Calculated properties

## InGaZnO₄ (amorphous, quench rate = 3 K/ps), O atom (bonded to 1 In and 2 Ga; 3.67 Å from the defect) at an O vacancy (charge +2; the missing O was bonded to 1 In, 1 Ga and 2 Zn; nearest metals Zn at 2.1 Å, Zn at 2.3 Å, In at 2.5 Å, Zn at 3.0 Å and Ga at 3.1 Å)
LAK on r²SCAN geometries results
remark: such values missed their lab check; a learned potential made the glass; includes a lasting rearrangement of the glass
¹⁷O quadrupolar coupling constant C_Q: 4.98 MHz

## amorphous In-Zn-O with In:Zn = 5:1, O atom (bonded to 3 In at 2.01 to 2.13 Å), quenched, defect-free, sample ID 1
r²SCAN with semicore states results
remark: such values missed their lab check; a learned potential made the glass
¹⁷O quadrupolar coupling constant C_Q: 5.76 MHz

## amorphous mixed oxide of indium, gallium and zinc in the atomic proportions 4:2:3, O atom (bonded to 3 In and 1 Zn at 1.95 to 2.25 Å), quenched, defect-free, sample ID 2
LAK on r²SCAN geometries results
remark: such values missed their lab check; a learned potential made the glass
¹⁷O quadrupolar coupling constant C_Q: 2.56 MHz

## amorphous mixed oxide of indium, gallium and zinc in the atomic proportions 5:1:6, O atom (bonded to 2 In and 2 Zn at 2.07 to 2.24 Å), quenched, defect-free, sample ID 4
HSE06 on r²SCAN geometries results
remark: such values missed their lab check; a learned potential made the glass
¹⁷O quadrupolar coupling constant C_Q: -4.00 MHz

## amorphous In-Ga oxide (In:Ga = 1:1), O atom (bonded to 3 In and 1 Ga; 3.60 Å from the defect) at interstitial H (charge +1; as a hydroxyl; nearest metals In at 2.7 Å, In at 2.7 Å, Ga at 2.8 Å, In at 2.8 Å and In at 2.9 Å)
DFT-r2SCAN results
remark: such values missed their lab check; a learned potential made the glass; includes a lasting rearrangement of the glass
¹⁷O quadrupolar coupling constant C_Q: 2.22 MHz
EFG tensor asymmetry: 0.61

## amorphous mixed oxide of indium, gallium and zinc in the atomic proportions 1:1:4, O atom (bonded to 1 Ga and 3 Zn; 3.09 Å from the defect) at an O vacancy (charge +2; the missing O was bonded to 1 In, 1 Ga and 2 Zn; nearest metals Ga at 2.0 Å, Zn at 2.1 Å, Zn at 2.6 Å, In at 2.7 Å and Zn at 3.2 Å)
LAK on r²SCAN geometries results
remark: such values missed their lab check; a learned potential made the glass; includes a lasting rearrangement of the glass
¹⁷O quadrupolar coupling constant C_Q: -2.55 MHz

## amorphous mixed oxide of indium, gallium and zinc in the atomic proportions 10:1:1, O atom (bonded to 2 Ga and 1 Zn; 3.27 Å from the defect) at an O vacancy holding one H (charge +1; as H on metal; the missing O was bonded to 2 In, 1 Ga and 1 Zn; nearest metals In at 2.1 Å, Zn at 2.2 Å, In at 2.2 Å, Ga at 2.4 Å and In at 3.6 Å)
HSE06 on r²SCAN geometries results
remark: such values missed their lab check; a learned potential made the glass
¹⁷O quadrupolar coupling constant C_Q: 4.56 MHz

## amorphous mixed oxide of indium, gallium and zinc in the atomic proportions 1:2:1, O atom (bonded to 3 Ga and 1 Zn; 2.90 Å from the defect) at an O vacancy (charge 0; the missing O was bonded to 3 Ga; nearest metals Ga at 1.6 Å, Ga at 1.8 Å, Ga at 2.4 Å, Zn at 2.7 Å and Ga at 3.5 Å)
LAK on r²SCAN geometries results
remark: such values missed their lab check; a learned potential made the glass
¹⁷O quadrupolar coupling constant C_Q: 2.74 MHz

## amorphous mixed oxide of indium, gallium and zinc in the atomic proportions 1:1:2, O atom (bonded to 2 In, 1 Ga and 1 Zn; 3.03 Å from the defect) at an O vacancy holding two H (charge 0; as two H on metals; the missing O was bonded to 1 In, 1 Ga and 2 Zn; nearest metals In at 1.9 Å, Zn at 2.4 Å, Zn at 2.4 Å, Ga at 2.7 Å and Zn at 3.4 Å)
HSE06 on r²SCAN geometries results
remark: such values missed their lab check; a learned potential made the glass; includes a lasting rearrangement of the glass
¹⁷O quadrupolar coupling constant C_Q: -3.98 MHz

## am-In₂O₃, O atom (bonded to 4 In; 3.00 Å from the defect) at interstitial H (charge +1; as a hydroxyl; nearest metals In at 2.4 Å, In at 2.4 Å, In at 2.8 Å, In at 2.9 Å and In at 3.3 Å)
HSE06 on r²SCAN geometries results
remark: such values missed their lab check; a learned potential made the glass
¹⁷O quadrupolar coupling constant C_Q: 2.87 MHz

## amorphous mixed oxide of indium, gallium and zinc in the atomic proportions 2:3:1, O atom (bonded to 1 In, 1 Ga and 1 Zn; 2.82 Å from the defect) at interstitial H (charge -1; as H on metal; nearest metals Ga at 1.6 Å, In at 2.2 Å, Ga at 3.0 Å, Zn at 3.0 Å and Ga at 3.3 Å)
DFT-r2SCAN results
remark: such values missed their lab check; a learned potential made the glass; usually not the lowest form at this charge; includes a lasting rearrangement of the glass
¹⁷O quadrupolar coupling constant C_Q: 5.21 MHz
EFG tensor asymmetry: 0.43

## amorphous In-Zn-O with In:Zn = 1:5, O atom (bonded to 4 Zn; 2.79 Å from the defect) at an O vacancy holding one H (charge -1; as H on metal; the missing O was bonded to 4 Zn; nearest metals Zn at 1.8 Å, Zn at 1.9 Å, Zn at 2.2 Å, Zn at 2.8 Å and Zn at 3.4 Å)
DFT-r2SCAN results
remark: such values missed their lab check; a learned potential made the glass; it may ionize in a larger cell; metals trap two of the electrons, and in HSE06 such forms are almost never as stable as charge +1
¹⁷O quadrupolar coupling constant C_Q: -1.80 MHz
EFG tensor asymmetry: 0.39